Compound; Space group; Case; Functional; Result; observed
NaScBi2As2; Pmm2; -; PBE; "crystal density 6.682 g/cm^3; mean nearest-neighbour distance 2.910 angstrom; unit-cell edge length a 3.858 angstrom; lattice parameter b 4.143 angstrom; c lattice constant 9.885 angstrom; mean distance between the As site and its first-shell neighbors 3.217 angstrom"; -
Fe2MnPt3Ni2; Cmmm; -; PBEsol; "crystal density 14.06 g/cm^3; mean nearest-neighbour distance 2.588 angstrom; unit-cell edge length a 7.285 angstrom; lattice parameter b 7.487 angstrom; c lattice constant 3.764 angstrom; average distance from the Mn site to its 12 nearest neighbors 2.615 angstrom"; -
As2Sb2S3Te3; C2/m; -; PBE+D3(BJ); "crystal density 5.676 g/cm^3; mean nearest-neighbour distance 2.653 angstrom; unit-cell edge length a 18.63 angstrom; lattice parameter b 3.981 angstrom; c lattice constant 6.931 angstrom; lattice angle β of the conventional cell 96.88 °"; -
W3ZrSe8; P-6m2; -; PBE+D3(BJ); "crystal density 8.469 g/cm^3; mean nearest-neighbour distance 2.572 angstrom; unit-cell edge length a 3.364 angstrom; c lattice constant 25.50 angstrom; average distance from the Zr site to its 6 nearest neighbors 2.638 angstrom"; -
CsCl-type RhAl; -; -; PBEsol; "crystal density 8.214 g/cm^3; mean nearest-neighbour distance 2.574 angstrom; unit-cell edge length a 2.972 angstrom; average distance from the Rh site to its 8 nearest neighbors 2.574 angstrom"; density 8.1 g/cm³ (X-ray), a = 2.99 Å (CsCl type)
W2VGe2Si4; C2/m; -; r²SCAN; "crystal density 9.100 g/cm^3; mean nearest-neighbour distance 2.586 angstrom; unit-cell edge length a 12.08 angstrom; lattice parameter b 4.552 angstrom; c lattice constant 4.571 angstrom; lattice angle β of the conventional cell 100.9 °"; -
rock-salt RbCl; Fm-3m; ε_biax = +3% in the (001) plane; PBEsol; "crystal density 2.723 g/cm^3; mean nearest-neighbour distance 3.246 angstrom; shortest Rb–X distance (X in the first shell) 3.246 angstrom; maximum first-shell bond length around rubidium 3.370 angstrom; ε_zz (z normal to the (001) plane) -0.797 %"; unstrained RbCl (cubic, Fm-3m): density 2.76 g/cm³ (298 K)
rock-salt MgSe; Fm-3m; -0.75% uniaxial strain parallel to [110]; PBE; "crystal density 4.122 g/cm^3; mean nearest-neighbour distance 2.746 angstrom; shortest Se–X distance (X in the first shell) 2.746 angstrom; maximum first-shell bond length around selenium 2.759 angstrom; average Poisson strain 0.166 %"; unstrained MgSe (rock salt, Fm-3m): density 4.21 g/cm³